Simulation summary

[RPBE//rev-vdW-DF2] overall reaction Ni(CH2CHCH2)2(g) + (14/15) Si3H8(g) = NiSi2(s) + (4/5) SiH3CH2CHCH2(g) + (9/5) C2H4(g) + (29/15) H2(g) (remark: this method missed its lab check, putting depositions too far uphill): ΔE_el for the reaction = -1.84 eV, reaction free energy at 200 °C with each gas at 1 bar = -3.31 eV, reaction free energy at 300 °C with each gas at 1 bar = -3.61 eV, reaction free energy at 400 °C with each gas at 1 bar = -3.91 eV
[r2SCAN molecular dynamics] clean Mo(110) surface after addition of 4.8 N/nm², recoil ejection of MoN from the surface, recoil of 10.92 eV along the outward normal given to the entire MoN group with the ligands it shares with neighbours, 10 Mo–Mo, 1 Mo–N and 2 N–Mo bonds to the surface, Mo 0.94 Å beneath the top atom, cell area 0.84 nm², 0 K, one trajectory, leaving fragment counted as the kicked atoms and ligands that stayed on, excluding any that detached: height gained by the departing fragment at t = 13.41 fs = 0.57 Å, height gained by the departing fragment at t = 26.62 fs = 1.05 Å, height gained by the departing fragment at t = 43.37 fs = 1.57 Å, height gained by the departing fragment at t = 59.32 fs = 2.01 Å, height gained by the departing fragment at t = 78.97 fs = 2.56 Å, height gained by the departing fragment at t = 104.23 fs = 3.04 Å
[PBEsol ΔSCF on r2SCAN+rVV10 geometries] amorphous HfO2 with 6.7 OH per nm², surface Hf atom (bonded to 6 O and H, and to Si of the adsorbate; 1.6 Å below the adsorbate-free surface's top heavy atom) beside intact adsorbed SiH2, coverage 0.84 per nm² (remark: its lab check passed, but had no case like this; one small patch, and a learned potential made the glass; at best metastable, as a reacted form is lower; a bond of the surface opens; less sure for a transition metal in a compound): ΔBE(Hf 4f7/2) vs. the substrate peak = -0.41 eV
[HSE06 on r2SCAN geometries] amorphous mixed oxide of indium, gallium and zinc in the atomic proportions 2:1:1, O atom (bonded to 2 In and 2 Zn; 3.75 Å from the defect) at an O vacancy with one H 2.6 Å away (charge -1; as H on metal; the missing O was bonded to 3 In; the metals nearest to the vacant site are In at 1.7 Å, In at 1.8 Å, In at 2.3 Å, In at 3.1 Å and Ga at 3.4 Å) (remark: such values missed their lab check; a learned potential made the glass; it may ionize in a larger cell; metals trap two of the electrons, and in HSE06 such forms are almost never as stable as charge +1): ¹⁷O NMR quadrupolar coupling parameter C_Q = 1.01 MHz
[harmonic transition-state theory on r2SCAN+rVV10//rev-vdW-DF2] elementary step SiI2N(C(CH3)(NCH3))(CH3)* → SiI2* + Me-amd* on CoSi2(110) with mixed Co/Si termination, Me-amd: N,N'-dimethylacetamidinate (remark: the same calculation in rev-vdW-DF2 missed its lab check on barriers): log10 of the forward rate constant in s⁻¹ at 200 °C = 7.7, log10 of the forward rate constant in s⁻¹ at 300 °C = 8.6, log10 of the forward rate constant in s⁻¹ at 400 °C = 9.2
[DFT-r2SCAN] oxygen interstitial close to the amorphous HfO2/amorphous InGaZnO4 interface, on the a-InGaZnO4 side, 4.5 Å from interface 2, bonds: 2 O at charge +2, 1 In and 2 Zn at charge -2 (remark: one site in one model; the glass itself may hold the carrier; not converged with the cell's size; the same calculation in HSE06 missed its lab check): thermodynamic charge-state transition energy (+1/0) measured from the valence band top of amorphous InGaZnO4 = 0.54 eV
[r2SCAN on r2SCAN+rVV10 geometries] a-C:H with a hydrogen content of 36 at.% (simulation cell C96H54), reaction C=C + HBr → C(Br)-CH of one molecule with one C=C bond, lowest value found among bonds of this type (remark: barely checked against measurements; the glass is a bond-switching model; probably about 0.2 eV too low, to judge by coupled cluster on molecules): barrier height ΔE‡ relative to the infinitely separated molecule and glass = 0.72 eV
[DFT-r2SCAN] Ag (space group Fm-3m, cubic), carbon interstitial, lowest-energy site, C coordinated by 6 Ag: minimum C-Ag distance = 2.18 Å, separation of the carbon atom from the closest ideal C-neighboring silver lattice site = 2.05 Å
[r2SCAN+rVV10] Cl2 on amorphous Al2O3 with fluorine at 7.2 per nm², adsorbed without dissociation, 0.90/nm² (remark: not checked against measurements; one small patch, and a learned potential made the glass; the surface is metastable, as it has a lower form): adsorption energy E_ads (negative = exothermic) = -0.55 eV
[r2SCAN+rVV10] Si0.5Ge0.5(100) surface with OH on the Si atom and H on the Ge atom of every dimer, on alternating sides of the dimer row, etch step (*GeH)(*Si)2Si(OH) + H2O(g) + H2O(g) → (*GeH)(*Si)Si(OH)2 + *SiH + H2O(g) (H2O breaking the Si-Si back bond, with a second H2O as the proton's relay), Si site, nearest neighbors before the step: O 1.66 Å, Si 2.35 Å, Si 2.36 Å, Ge 2.47 Å, bond broken: 2.36 Å, cell area: 1.22 nm² (remark: not checked against measurements; one random arrangement of the alloy): co-adsorption energy of the two reactant molecules (negative if bound) = -1.35 eV, ΔE_rxn with reactants and products at infinite separation = -0.63 eV, E(adsorbed products) − E(separated reactants) = -1.31 eV, E_des of the gaseous product = 0.68 eV
[PW6B95-D3(BJ)//ωB97X-D3(BJ) (ωB97X-V for some structures)] reactant complex of the gas-phase ligand exchange Mo(N(CH3)2)4 + SiH2I2 → Mo(N(CH3)2)3I + SiH2IN(CH3)2, singlet spin state (remark: not checked against measurements): H_rel (298 K, separated reactants as zero) = -45.5 kJ/mol
[DFT-r2SCAN] amorphous mixed oxide of indium, gallium and zinc in the atomic proportions 4:1:1, In atom (bonded to 5 O; 2.61 Å from the defect) at interstitial H (charge +1; as a hydroxyl; nearest metals Zn at 2.3 Å, Ga at 2.5 Å, In at 2.6 Å, In at 3.4 Å and In at 3.4 Å) (remark: not checked against measurements; a learned potential made the glass; includes a lasting rearrangement of the glass; without the cell's charged background, about 0.2 eV higher per unit of positive charge; with the core hole its sign may differ): initial-state In 1s core-level binding energy shift relative to the In average in the defect-free film = 0.10 eV, defect-induced initial-state shift in the In 1s binding energy of the same atom = 0.11 eV